With PBE, we obtain for RuNiSi4 [P4/mmm] a wavenumber of the lowest-lying optical phonon at the Brillouin zone centre (negative if imaginary) of 121.9 1/cm.
Calculations on Fe2PtNi9 [P-3m1] with PW91 yield a theoretical energy band gap of 0.00 eV.